First-principles data

According to DFT-r2SCAN, AlGaScN3 (No. 107) (+1.6% uniaxial strain along [001], other dimensions held) has an E_strain of 2.657 meV/atom and a stress along the uniaxial loading direction (positive for tension) of 5.519 GPa.
According to DFT-PBEsol, AlGa2NP2 (No. 44) (-3% biaxial strain in the (001) plane, other dimensions held) has an E_strain of 26.51 meV/atom and a direction-averaged in-plane stress σip (positive for tension) of -8.740 GPa.
According to DFT-PBEsol, Mg4SeTe3 (No. 121) (-1.6% biaxial strain in the (001) plane) has an E_strain of 1.854 meV/atom and a direction-averaged in-plane stress σip (positive for tension) of -0.595 GPa.
At the DFT-PBEsol level, ZnMg3O4 (No. 166) (+1.6% uniaxial strain along [1-100], other dimensions held) shows an E_strain of 2.179 meV/atom and a stress along the uniaxial loading direction (positive for tension) of 4.976 GPa.
At the PET-OMat-S (machine-learned potential) level, Al3PdZr2 (No. 166) (-1.5% uniaxial strain along [1-100]) shows an E_strain of 2.380 meV/atom and a stress along the uniaxial loading direction (positive for tension) of -2.894 GPa.
According to DFT-r2SCAN, half-Heusler IrTiAs (+0.5% biaxial strain in the (001) plane) has an E_strain of 0.519 meV/atom and a direction-averaged in-plane stress σip (positive for tension) of 1.135 GPa.
At the CHGNet 0.3.0 (machine-learned potential) level, 1:2 ordered perovskite barium calcium tantalate (+4.5% shear strain between [1-100] and [11-20]) shows an E_strain of 5.079 meV/atom and a tangential stress of 2.377 GPa.
At the vdW-DF2 level, In2GaP3 (P3m1) (-2.25% biaxial strain in the (0001) plane, other dimensions held) shows an E_strain of 11.23 meV/atom and a direction-averaged in-plane stress σip (positive for tension) of -3.116 GPa.